Task: estimate the B3LYP-D4/C-PCM with no outer waters result for aqueous [RuF5(OH)]³⁻ (octahedral, doublet).
Answer: bond length r(O-H) at the H bearing the most positive charge 0.971 Å, zero point energy E_ZP 54.8 kJ mol⁻¹ and number of atoms directly bonded to the ruthenium atom 6